First-principles data

crystal & symmetry & case & method & static permittivity & observed \\
\hline
scheelite-type SrMoO4 & I41/a & +3% biaxial strain in the (100) plane & r2SCAN & 10 & unstrained SrMoO4 (I41/a): static permittivity = 9.49 (ceramic, microwave frequency) \\
Ba4SeTe3 & Pmmm & -2.4% biaxial strain in the (001) plane & r2SCAN+D4 & 12 & - \\